| crystal | symmetry | theory | ε∞ | ε_ion | index of refraction | birefringence | normal-incidence reflectivity from ε∞ | αel [Å³ per formula unit] |
|---|---|---|---|---|---|---|---|---|
| La2Zr2O5Se2 | I4/mmm, No. 139 | r²SCAN | 5.37 | 12.3 | 2.32 | 0.093 | 0.158 | 29.3 |